Simulation summary

* WSeTe (space group P3̄m1): HSE06@PBE calculated bandgap 0.6 eV
* Pb₄SnSe₅ (space group C2/m): HSEsol calculated max. energy gap near EF 0.357 eV, calculated HOMO-LUMO gap 0.357 eV
* HgGeBr₃Cl₃, ultrathin sheet: DFT (LDA) (remark: doubtful: it includes the strain energy of another functional's geometry) mixing energy relative to isostructural HgGeCl₆ and HgGeBr₆ sheets -1.291 meV atom⁻¹
* copper chromium disulfide (space group R3m), (112̄0) face, 5.3 Å thick film: LDA+U (remark: doubtful: it includes the strain energy of another functional's geometry) surface energy 1.0 J/m2